1. Mg1 Sc1 Y2 [P4mm, #99]: PET-OMat-S (machine-learned potential) average volume per atom 28.1 Å³ per atom
2. As1 Ga5 N2 P2 [Imm2, #44]: HSE06 average volume per atom 16.7 Å³ per atom
3. Mn2Fe4CoNi2Pd3 [Pmm2]: r²SCAN (remark: doubtful: it relaxed to a cell whose proportions differ from the given one's by over 8%) average volume per atom 13.0 Å³ per atom
4. In1 Pd1 [P2_13, #198]: CHGNet 0.3.0 (machine-learned potential) average volume per atom 18.5 Å³ per atom
5. Rb3RhClF5 [Cm]: PBEsol average volume per atom 23.7 Å³ per atom
6. Mn4 Nb5 W1 [P4/mmm, #123]: PBEsol average volume per atom 14.5 Å³ per atom
7. Rb2O4ICl [C2/m]: PBEsol average volume per atom 20.6 Å³ per atom
8. Co3 Ir3 Mn3 Pb2 Si1 [Imm2, #44]: MACE-MPA-0 (machine-learned potential) (remark: doubtful: it relaxed to a cell whose proportions differ from the given one's by over 8%) average volume per atom 14.7 Å³ per atom